| Crystal | Symmetry | Case | Theory | Workfunction [eV] |
|---|---|---|---|---|
| BaYPt₂(110) | P4/mmm | film 7.5 angstroms in thickness | MS-PBEl | 2.47 |
| Au₃In₃Sn₂ | - | thin film exposing the (110) face, ~10 Å thick ({110} of the parent tetragonal lattice) | OFR2 | 4.30 |
| ordered Si₀.₅Sn₀.₅(001) | I2₁3 | H-terminated 14.3 Å slab | DFT (r2SCAN) | 4.36 |
| Y₂Pt₆P(0001) | R3̄m | film 17.0 angstroms in thickness | r2SCAN+SOC | 4.77 |
| Y₄PdNi(001) | C2/c | film 10.2 angstroms in thickness | DFT (r2SCAN) | 3.01 |
| Y2IrSi | Amm2 | (010) surface, 6.2 Å film | HSE12 | 3.64 |
| Mg₂InN(112̄0) | R3̄m | film 8.0 angstroms in thickness | hybrid DFT (HSE06) | 3.90 |
| Fe₅PtPdNi₃(010) | Amm2 | film 5.4 angstroms in thickness | DFT (r2SCAN) | 4.65 |